First-principles data

Within r2SCAN+rVV10 with independent particles and HSE06's gap, at long wavelengths, orthorhombic K2NaInSb2 (space group Cmce) is found to have a long-wave birefringence by independent particles of 0.208 and a long-wave refractive index by independent particles of 2.92. Ga2SbP (space group I-42d) was studied in r2SCAN, where its lattice thermal conductivity in its best direction at 300 K by the Boltzmann equation in r2SCAN equals 28.56 W/(m K). Within r2SCAN+rVV10, the tetragonal MgHfN2(100) surface (space group I41/amd) is found to have a surface energy of 1.62 J/m2. Within Boltzmann equation in r2SCAN, tetragonal garnet calcium metagermanate is found to have a share of the lattice thermal conductivity that is tunnelling between modes at 300 K by the Boltzmann equation in r2SCAN of 17.42 % and a mean width of the phonons, as a share of their frequency, at 300 K by the Boltzmann equation in r2SCAN of 1.42 %. tetragonal vanadyl molybdate (space group P4/n) was studied in Boltzmann equation in r2SCAN+U+rVV10, where its share of the lattice thermal conductivity that is tunnelling between modes in r2SCAN+U with dispersion forces at 300 K equals 6.06 % and its mean width of the phonons, as a share of their frequency, in r2SCAN+U with dispersion forces at 300 K equals 1.8 %. Within PBEsol+DMFT at 600 K with no U on the anions, paramagnetic, at long wavelengths, trigonal CaFeTeO6 (space group P312) is found to have a long-wave refractive index by DMFT of 2.484. Within TASK, tetragonal ordered Mg0.25Cd0.25Zn0.5Se (space group I-42m) is found to have a calculated excess of the least direct gap over the band gap in TASK of 0.00 eV. Within r2SCAN+U, rhombohedral MgNi4O8 (space group R-3m) is found to have a bulk modulus of 127 GPa. Within r2SCAN, WO3 (space group P21/c) is found to have a net moment of 0.00 μB/atom. Within r2SCAN, harmonic, orthorhombic Sc4O4SeS2 (space group Amm2) is found to have a lowest optical phonon at Γ (negative if imaginary) by r2SCAN of 61 cm⁻¹, a highest phonon at Γ without the LO shift by r2SCAN of 590 cm⁻¹, a lowest phonon among the waves that double the cell (negative if imaginary) by r2SCAN of -43 cm⁻¹, a most imaginary phonon (negative, or 0 if there is none) by r2SCAN of -43 cm⁻¹ and a top of the phonon spectrum by r2SCAN of 645 cm⁻¹. Within r2SCAN+U, monoclinic Mg2NiO3 (space group C2/m) is found to have a mean linear thermal expansion at 300 K in the full quasi-harmonic approximation by r2SCAN+U of 10.8 10⁻⁶/K and a share of the positive part of the expansion at 300 K that modes with a negative Grüneisen parameter cancel, by r2SCAN+U of 0.00 %. Within PBEsol, Zn2Si2SbAs3 (space group C2) (temperature: 300) is found to have a lattice thermal conductivity in its best direction at 300 K by the Boltzmann equation in PBEsol of 15.14 W/(m K), a mean lattice thermal conductivity with one isotope of each element at 300 K by the Boltzmann equation in PBEsol of 14.27 W/(m K), a share of the heat-carrying phonons' scattering that is by four-phonon collisions at 300 K by the Boltzmann equation in PBEsol of 13.3 %, a free path beyond which half of the heat is carried at 300 K by the Boltzmann equation in PBEsol of 198.7 nm, a lattice thermal conductivity along a at 300 K by the Boltzmann equation in PBEsol of 13.35 W/(m K) and a lattice thermal conductivity along b at 300 K by the Boltzmann equation in PBEsol of 13.29 W/(m K). Ba3Fe2O6 (space group R-3) was studied in r2SCAN, where its density equals 5.12 g/cm³, its energy above competing phases equals 34 meV/atom and its cohesive energy equals 5.34 eV/atom. Within r2SCAN with independent particles and HSE06's gap, monoclinic ordered Ba0.4Sr0.4Ca0.2TiO3 (space group Pm) is found to have a Abbe number of 22.6, a spread of the onset of absorption between polarisations of 0.53 eV, an electronic permittivity by independent particles of 4.79, a limiting solar efficiency of a film 500 nm thick of 0.0 % and an absorption coefficient at 589 nm of 0.00 per μm. Within r2SCAN+rVV10, AuSn3Se2 (space group P-3m1) is found to have a density of 7.97 g/cm³, an energy above competing phases of 71 meV/atom, a cohesive energy of 3.56 eV/atom and a states at Fermi level of 0.28 per eV per atom. Within r2SCANh, of the electrons alone, at long wavelengths, ZnAl2Te4 (space group I-4) is found to have a birefringence of 0.009 and a refractive index of 2.630.